Computed values

According to HSE06 on r2SCAN geometries, an O atom (bonded to 2 In and 1 Zn; 3.87 Å from the defect) at an O vacancy (charge +2; the missing O was bonded to 2 In and 1 Zn; nearest metals Zn at 2.8 Å, In at 2.9 Å, Zn at 3.2 Å, In at 3.3 Å and Ga at 3.6 Å) in low-density amorphous structure of InGaZnO4 at 5.53 grams per cubic centimetre (remark: such values missed their lab check; a learned potential made the glass) has a quadrupole coupling C_Q of ¹⁷O of -3.78 MHz.